Calculated properties

Task: estimate the optB88-vdW//rev-vdW-DF2 result for the reaction Ti(CH3)2Cp2* → Ti(CH3)Cp2* + CH3* on Si-terminated C54-TiSi2(111) (remark: this method puts whole depositions too far uphill).
Answer: energy change of the surface reaction, each species adsorbed on its own -0.74 eV

Q: What does r2SCAN+rVV10//rev-vdW-DF2 give for the breakup of a C6 chain into CCCC and C2 (all adsorbed) on the aluminum/scandium-terminated (111) face of Al3Sc (chain-C6: a chain of bare carbon atoms) (remark: not checked against measurements; the surface itself rearranges)?
A: The energy change of the surface reaction, each species adsorbed on its own is -0.05 eV.

Task: estimate the optB88-vdW//rev-vdW-DF2 result for C2H6_ads → 2 CH3_ads on HfSi(210) (Si termination, b < c < a) (remark: not checked against measurements).
Answer: energy change of the surface reaction, each species adsorbed on its own 0.80 eV

Q: What does optB88-vdW//rev-vdW-DF2 give for the reaction Ir(acac)* + H* → Ir* + Hacac* on Si-terminated IrSi(011) (axes b < a < c) (Hacac: acetylacetone (enol), acac: acetylacetonate) (remark: this method puts whole depositions too far uphill)?
A: The energy change of the surface reaction, each species adsorbed on its own is 0.62 eV.

Task: estimate the HSE06-D3(BJ)//r2SCAN+rVV10 result for the reaction O-H* + Hf(NMe2)4 → O-Hf(NMe2)3* + HNMe2 (Hf(NMe2)4 = tetrakis(dimethylamido)hafnium) at a full inhibitor layer of pivalic acid (bound by tBuCOOH + OH* → C5H9O2* + H2O; 2.8 per nm²) on amorphous SiO2 surface with an OH density of 4.1 nm⁻² (1.45 nm² cell) (remark: not checked against measurements; one patch of a glass that a learned potential made; the slab has a lower form).
Answer: reaction energy from the separated reactants to the adsorbed products -0.51 eV and reaction energy to the fully separated products, referenced to the separated reactants -1.20 eV

Q: What does rev-vdW-DF2 give for the reaction CH3NH* → CH3* + NH* on Si-terminated NiSi2(111) (remark: not checked against measurements)?
A: The energy change of the surface reaction, each species adsorbed on its own is 0.09 eV.

Task: estimate the rev-vdW-DF2//r2SCAN+rVV10 result for the reaction Hf(MeCp)2Me(OMe) → C14H19HfO* + H* (by C-H scission; Hf(MeCp)2Me(OMe) = methoxo(methyl)bis(methylcyclopentadienyl)hafnium) at a full inhibitor layer of (dimethylamino)trimethylsilane (bound by SiMe3(NMe2) → SiC5H14N* + ½ H2; 1.9 per nm²) on bare (0001) face of ruthenium (1.57 nm² cell) (remark: not checked against measurements; the inhibitors move aside, over an unknown barrier).
Answer: reaction energy from the separated reactants to the adsorbed products 0.08 eV

Q: What does rev-vdW-DF2 give for the reaction CH2CHC(O)CHCHCHCH* + O* → CH2CHC(O)CHCHCHC* + OH* on the Ni(111) surface (remark: not checked against measurements; close to its periodic image, so may depend on the cell's size)?
A: The energy change of the surface reaction, each species adsorbed on its own is 0.18 eV.